{"compound": "Ag3 Pd1 Ti4", "space_group": "P4/mmm, tetragonal", "method": "r2SCAN", "resistivity ρ at 300 K [μΩ-cm]": 40.5}